Computed values

1,2,4-triazole adsorbed on bare Ru(0001), adsorbed without dissociation, 0.99/nm² by rev-vdW-DF2 -> shortest N_ads–Ru_surf bond distance 2.13 angstrom